[DFT-r2SCAN] BiPd2Ca2 (space group P4/mbm): shear modulus G = 23 GPa, E-modulus = 61 GPa